First-principles data

With DD-PBE0 on HSE06 geometries, we obtain for an oxygen–titanium divacancy (Vac_O–Vac_Ti) in tetragonal O3SrTi (charge -1, spin 1/2, on the O site with 4 Sr and 2 Ti at a mean 2.49 Å, about C1 symmetry, nucleus: Sr with 11 O at 2.51 to 2.84 Å, 2.51 Å from the atom with the most spin) (remark: this charge is never the stable one; some of the distortion may be the host's own) a CQ(⁸⁷Sr) of -35.5 MHz and a ∫(ρ↑ − ρ↓) dV over the atom's Voronoi cell of -0.004 electrons.